Computed values

We ran r2SCAN meta-GGA on SrPd5Ge3 in Cmcm and found that its formation energy is -0.63 eV atom⁻¹.

When MnNi₂F₆ in P4₂/mnm is calculated with PBE+U, the total magnetic moment per atom is 0.00 μ_B/atom.